Computed values

- hexagonal VNi3 in P6_3/mmc: PET-OMat-S (machine-learned potential) ΔEf -0.23 eV atom⁻¹
- orthorhombic Zr3GeP in Cmcm: HSE06 hybrid DFT average volume per atom 19.9 A^3/atom